| crystal | space group | functional | result |
|---|---|---|---|
| TmCu3S3 | R-3 | r2SCAN meta-GGA | nearest-neighbour Cu–S distance 2.30 Å; nearest-neighbour Tm–S distance 2.70 Å |
| Y3IrSn | Cmcm | r2SCAN meta-GGA | nearest-neighbour Y–Ir distance 2.73 Å; nearest-neighbour Y–Sn distance 3.17 Å |
| Ba3ScNb2O9 | P-3m1 | r2SCAN meta-GGA | nearest-neighbour Nb–O distance 1.98 Å; nearest-neighbour Sc–O distance 2.12 Å; nearest-neighbour Ba–O distance 2.90 Å |
| YPt3P | I4mm | r2SCAN meta-GGA | nearest-neighbour Pt–P distance 2.23 Å; nearest-neighbour Y–Pt distance 2.95 Å |